With DFT (r2SCAN), we obtain for a Ga atom (with a share of the trapped electrons; neighbours O at 1.82, 1.88 and 1.90 Å; nearest metal In at 2.58 Å; 1.65 Å from the defect) at an O vacancy with one H 3.6 Å away (charge -1; as H on metal; the missing O was bonded to 1 In and 2 Ga; the metals nearest to the vacant site are In at 1.5 Å, Ga at 1.7 Å, In at 2.5 Å, Ga at 3.0 Å and Ga at 3.3 Å) in amorphous In-Ga oxide (In:Ga = 1:2) (remark: such values missed their lab check; a learned potential made the glass; metals trap two of the electrons, and in HSE06 such forms are almost never as stable as charge +1) a ⁷¹Ga C_Q of -21.7 MHz and a η_Q of 0.30. Calculations on a Ga atom (bonded to 4 O at 1.81 to 1.92 Å) (the higher in coupling of 2 such) in glassy Ga2O3 (defect-free, quenched sample 8) with r2SCAN with semicore states (remark: such values missed their lab check; a learned potential made the glass) yield a ⁷¹Ga C_Q of 33.8 MHz. With LAK on r2SCAN geometries, we obtain for a Ga atom (bonded to 5 O at 1.86 to 2.04 Å) (the higher in coupling of 2 such) in amorphous Ga-Zn-O with Ga:Zn = 5:1 (defect-free, quenched sample 8) (remark: such values missed their lab check; a learned potential made the glass) a ⁷¹Ga C_Q of 12.1 MHz. With LAK on r2SCAN geometries, we obtain for a Ga atom (bonded to 4 O; 3.65 Å from the defect) at an O vacancy (charge 0; the missing O was bonded to 3 Ga; nearest metals Ga at 1.5 Å, Ga at 1.7 Å, Ga at 1.9 Å, Ga at 3.6 Å and Ga at 3.6 Å) in amorphous In-Ga-O with In:Ga = 1:5 (remark: such values missed their lab check; a learned potential made the glass) a ⁷¹Ga C_Q of 18.4 MHz.